| Crystal | System | Theory | Remark | ¹⁷O quadrupolar coupling constant C_Q [MHz] |
|---|---|---|---|---|
| InGaZnO<sub>4</sub> with an amorphous structure | O atom (bonded to 2 In, 1 Ga and 1 Zn at 1.93 to 2.34 Å), defect-free, quenched sample 1 | r2SCAN with semicore states | such values missed their lab check; a learned potential made the glass | 4.82 |